Simulation summary

Calculations on a dilute Be solute in Al2CuB2 [P4/mbm] with GGA-PBEsol yield a heat of solution of Be on Cu's site of -0.14 eV, a heat of solution of Be on Cu's site at saturation of -0.01 eV and a change of volume by one atom of Be on Cu's site of -2.7 Å³.